Computed values

DFT (r2SCAN) run on BN in F-43m, P on B's site finished: Bader charge on P for defect charge state q = +2 = 3.70 e, Bader charge on P for defect charge state q = +1 = 3.09 e, Bader charge on P for defect charge state q = 0 = 2.52 e
r2SCAN on r2SCAN+rVV10 geometries run on pristine Ru(0001), surface Ru atom (bonded to H and 9 Ru, and to B of the adsorbate; level with the adsorbate-free surface's top heavy atom; one of 3 alike) beside the adsorbed product of the step BH3 → BH2* + H*, adsorbed at a surface density of 0.99 × 10¹⁴ per cm² (remark: the product may have lower forms) finished: ground-state q_Bader(Ru) = 0.00 e, Bader charge on core-ionised Ru, counting the hole's positive charge = -0.30 e, peak-to-peak variation of the initial-state ruthenium 3d5/2 shift among like atoms = 0.08 eV